Crystal & Space group & System & Method & Remark & Result \\
\hline
a-Al2O3 with a surface OH coverage of 7.2 per nm² & - & reaction O-H* + HBpin → O-B(pin)* + H2 (HBpin = pinacolborane), 1.11 nm² cell, gas at 10 Pa & transition-state theory on ωB97M-V//r2SCAN+rVV10 & r2SCAN+rVV10 missed its lab check on sticking probabilities; a higher saddle may lie on the way; includes a surface proton's move; one patch of a glass that a learned potential made; other bonds change too; the slab has a lower form & log10 of the net rate per site in s⁻¹ at 150 °C, for this reaction in the absence of competing ones 1.1; log10 of the net rate per site in s⁻¹ at 250 °C, for this reaction in the absence of competing ones 1.4; log10 of the net rate per site in s⁻¹ at 350 °C, for this reaction in the absence of competing ones 0.9; log10 of the net rate per site in s⁻¹ at 450 °C, for this reaction in the absence of competing ones 0.6 \\
a vacancy of Ga paired with O in place of N at the 180° domain wall on (10-10) in wurtzite GaN & - & the zigzag inversion boundary IDB*, charge -2, defect at (0.333, 0.667, 0) and (-0.333, 0.333, 0) of the non-polar parent's cell, one defect per 99 Å² of wall, wall moving held flat & r2SCAN on r2SCAN+rVV10 geometries & not checked against measurements; uncorrected for its images' field, which can attract the wall & overall barrier to wall passage through the defect, lower-barrier direction 4.112 eV; overall energy barrier for the domain wall to pass the defect, harder direction 4.198 eV \\
InGaZnO4 & P2/m, no. 10 & H–O defect pair (H_i–O_i), with its cations ordered, net spin 1 μB at charge +2 and 0 μB at charge +1, in a metastable form at charge +1 & HISS & the pair isn't bound at some charges; this method missed its lab check & (2+/+) double donor level above the valence band 0.99 eV; (2+/+) double donor level below the conduction band 3.05 eV \\
the gas-phase dissociation AlFBr⁺ → AlBr + F⁺ & - & - & ωB97M-V//ωB97X-D3(BJ) & not checked against measurements & dissociation energy at 0 K 13.94 eV \\